LAK on r²SCAN geometries run on amorphous Ga-Zn oxide (Ga:Zn = 5:1), O atom (bonded to 3 Ga; 3.09 Å from the defect) at an O vacancy (charge 0; the missing O was bonded to 2 Ga and 1 Zn; nearest metals Ga at 1.6 Å, Ga at 1.6 Å, Zn at 2.3 Å, Ga at 2.9 Å and Ga at 3.2 Å) (remark: such values missed their lab check; a learned potential made the glass) finished: quadrupole coupling C_Q of ¹⁷O = 5.16 MHz
HSE06 on r²SCAN geometries run on a-InGaO (In:Ga = 1:5), O atom (bonded to 1 In and 2 Ga; 2.94 Å from the defect) at an O vacancy with one H 2.2 Å away (charge -1; as H on metal; the missing O was bonded to 3 Ga; the metals nearest to the vacant site are Ga at 1.5 Å, Ga at 1.6 Å, Ga at 2.2 Å, In at 3.2 Å and Ga at 3.4 Å) (remark: such values missed their lab check; a learned potential made the glass; metals trap two of the electrons, and in HSE06 such forms are almost never as stable as charge +1; the sign means little, as η is near 1) finished: quadrupole coupling C_Q of ¹⁷O = 5.59 MHz
DFT-r2SCAN run on amorphous Ga-Zn oxide (Ga:Zn = 1:5), O atom (bonded to 1 Ga and 2 Zn; 3.70 Å from the defect) at an O vacancy (charge 0; the missing O was bonded to 4 Zn; nearest metals Zn at 1.5 Å, Zn at 1.8 Å, Zn at 1.9 Å, Zn at 2.5 Å and Zn at 3.3 Å) (remark: such values missed their lab check; a learned potential made the glass) finished: quadrupole coupling C_Q of ¹⁷O = 5.21 MHz, field-gradient asymmetry η = 0.54
r²SCAN with semicore states run on a-GaZnO (Ga:Zn = 1:1), O atom (bonded to 2 Ga and 1 Zn at 1.84 to 2.07 Å), pristine, quenched model 7 (remark: such values missed their lab check; a learned potential made the glass) finished: quadrupole coupling C_Q of ¹⁷O = 5.02 MHz
LAK on r²SCAN geometries run on amorphous InGaZnO_x (In/Ga/Zn molar ratio 1/3/6), O atom (bonded to 3 In and 1 Zn at 2.08 to 2.24 Å), pristine, quenched model 7 (remark: such values missed their lab check; a learned potential made the glass) finished: quadrupole coupling C_Q of ¹⁷O = -2.81 MHz
DFT-r2SCAN run on amorphous InGaZnO_x (In/Ga/Zn molar ratio 2/1/1), O atom (bonded to 2 In and 2 Ga; 3.99 Å from the defect) at an O vacancy with one H 2.9 Å away (charge -1; as H on metal; the missing O was bonded to 2 In, 1 Ga and 1 Zn; the metals nearest to the vacant site are Ga at 1.6 Å, In at 1.9 Å, Zn at 2.3 Å, In at 2.3 Å and Zn at 3.0 Å) (remark: such values missed their lab check; a learned potential made the glass; it may ionize in a larger cell; metals trap two of the electrons, and in HSE06 such forms are almost never as stable as charge +1) finished: quadrupole coupling C_Q of ¹⁷O = -2.99 MHz, field-gradient asymmetry η = 0.38
DFT-r2SCAN run on amorphous InGaZnO_x (In/Ga/Zn molar ratio 1/1/2), O atom (bonded to 1 In, 1 Ga and 1 Zn; 3.35 Å from the defect) at interstitial H (charge -1; as a hydroxyl; nearest metals Zn at 2.4 Å, Zn at 2.5 Å, Zn at 2.6 Å, Zn at 2.7 Å and In at 2.8 Å) (remark: such values missed their lab check; a learned potential made the glass; it may ionize in a larger cell; metals trap two of the electrons, and in HSE06 such forms are almost never as stable as charge +1) finished: quadrupole coupling C_Q of ¹⁷O = 4.39 MHz, field-gradient asymmetry η = 0.64
DFT-r2SCAN run on amorphous In2O3, O atom (bonded to 4 In; 3.64 Å from the defect) at interstitial H (charge -1; as a hydroxyl; nearest metals In at 2.4 Å, In at 2.5 Å, In at 2.7 Å, In at 2.9 Å and In at 2.9 Å) (remark: such values missed their lab check; a learned potential made the glass; it may ionize in a larger cell; metals trap two of the electrons, and in HSE06 such forms are almost never as stable as charge +1; includes a lasting rearrangement of the glass) finished: quadrupole coupling C_Q of ¹⁷O = 1.40 MHz, field-gradient asymmetry η = 0.53
DFT-r2SCAN run on a-GaZnO (Ga:Zn = 1:2), O atom (bonded to 4 Zn; 3.22 Å from the defect) at an O vacancy holding one H (charge +1; as H on metal; the missing O was bonded to 1 Ga and 3 Zn; nearest metals Zn at 1.8 Å, Zn at 1.9 Å, Zn at 2.8 Å, Ga at 3.0 Å and Zn at 3.2 Å) (remark: such values missed their lab check; a learned potential made the glass; includes a lasting rearrangement of the glass) finished: quadrupole coupling C_Q of ¹⁷O = 2.72 MHz, field-gradient asymmetry η = 0.85
r²SCAN with semicore states run on amorphous Ga-Zn oxide (Ga:Zn = 2:1), O atom (bonded to 2 Ga and 1 Zn at 1.86 to 1.95 Å) (the higher in coupling of 2 such), defect-free, quenched sample 5 (remark: such values missed their lab check; a learned potential made the glass) finished: quadrupole coupling C_Q of ¹⁷O = 5.87 MHz
DFT-r2SCAN run on a-InZnO (In:Zn = 2:1), O atom (bonded to 4 In; 3.93 Å from the defect) at an O vacancy holding one H (charge +1; as H on metal; the missing O was bonded to 3 In and 1 Zn; nearest metals Zn at 2.0 Å, In at 2.1 Å, In at 2.2 Å, In at 2.8 Å and In at 3.5 Å) (remark: such values missed their lab check; a learned potential made the glass) finished: quadrupole coupling C_Q of ¹⁷O = 0.55 MHz, field-gradient asymmetry η = 0.34
HSE06 on r²SCAN geometries run on a-InGaO (In:Ga = 2:1), O atom (bonded to 3 In; 3.44 Å from the defect) at interstitial H (charge -1; as H on metal; nearest metals In at 1.8 Å, In at 2.3 Å, Ga at 2.5 Å, In at 3.2 Å and Ga at 3.5 Å) (remark: such values missed their lab check; a learned potential made the glass; usually not the lowest form at this charge) finished: quadrupole coupling C_Q of ¹⁷O = 2.45 MHz